Calculated properties

| formula | space group | system | functional | remark | result |
|---|---|---|---|---|---|
| Al<sub>2</sub>O<sub>3</sub> on a 4H-SiC(0001) substrate | - | O atom (bonded to 3 Al at 1.76 to 1.89 Å; 3.9 Å from the defect's centre; 4.3 Å into the amorphous Al2O3 from the interface at the C face (000-1) of 4H-SiC) at an O vacancy (charge 0; 2.1 Å into the amorphous Al2O3 from the interface at the C face (000-1) of 4H-SiC) in a stack | r²SCAN ΔSCF on HSE06 geometries | atoms' shifts narrowly missed their lab check; one small model of the interface | ΔBE(O 1s) vs. the interior mean of defect-free amorphous Al<sub>2</sub>O<sub>3</sub> -0.71 eV |
| OH-terminated α-cristobalite SiO<sub>2</sub>(101), 4.9 single SiOH/nm² | - | reaction O-Mn(EtCp)* + H2S → O-Mn(SH)* + EtCpH (co-reactant's ligand exchange; following O-H* + Mn(EtCp)2 → O-Mn(EtCp)* + EtCpH; the grafted Mn is bonded to one O and one OH of the surface), 1.63 nm² surface cell | transition-state theory on ωB97M-V//r²SCAN+rVV10 | r2SCAN+rVV10 missed its lab check on barriers; the products lie above the transition state | common logarithm of the rate constant in s⁻¹ for the adsorbed reactant to cross the barrier at 300 °C 6.2; common logarithm of the rate constant in s⁻¹ for the adsorbed reactant to cross the barrier at 400 °C 7.1 |
| monoclinic HfO2 | P21/c | Nb on Hf's site next to Y on Hf's site, charge -1, spin 1/2, about C1 symmetry, nucleus: Nb with 7 O at 2.00 to 2.26 Å, part of the defect and with the most spin | DD-PBE0 on HSE06 geometries | transition-metal guests' couplings missed their lab check; the orbital term is left out, and may be large | dipolar ⁹³Nb hyperfine coupling T (A∥ = A<sub>iso</sub> + 2T) -96.8 MHz |
| wurtzite Al<sub>0.86</sub>B<sub>0.14</sub>N(0001) capacitor with W-terminated WN(0001) electrodes under short-circuit boundary conditions | - | N = 8 cation planes, zigzag-chain ordering of the minority cation, WN (NiAs type) strained to the film, monodomain | r²SCAN+rVV10 | the same calculation in HSE06 missed its lab check; the electrode is strained by up to 5.5%; an interface reacted | Φ<sub>n</sub> (P pointing away from the interface) 2.23 eV; φ<sub>Bn</sub> at the interface where P points from the film into the electrode 2.51 eV; p-type SBH (polarization away from the interface) 2.89 eV; Φ<sub>p</sub> (P pointing toward the interface) 2.60 eV |